Calculated properties

r²SCAN predicts that Zn substituting for Ru at the Σ3 (112)[1-10] symmetric tilt grain boundary in CsCl-type RuAl (2.29 solute atoms per nm²) has a shortest Zn–Ru interatomic distance of 2.57 Å, a shortest Zn–Al interatomic distance of 2.62 Å, a Q<sub>Bader</sub> of solute Zn of -0.20 e and an extra boundary-normal displacement of the grains compared with the clean boundary (positive = expansion) of 0.00 Å. r²SCAN predicts that Zn at the (11-22)[1-100] symmetric tilt grain boundary in hcp Ru (Ru-site substitution, solute areal density 4.23 nm⁻²) has a shortest Zn–Ru interatomic distance of 2.64 Å, a Q<sub>Bader</sub> of solute Zn of 0.33 e and an extra boundary-normal displacement of the grains compared with the clean boundary (positive = expansion) of -0.01 Å.